Calculated properties

Crystal	Space group	Method	Mean Bi Bader volume [Å³]	Mean Cl Bader volume [Å³]
BiCl	C2/m, No. 12	r2SCAN+rVV10	31.6	30.6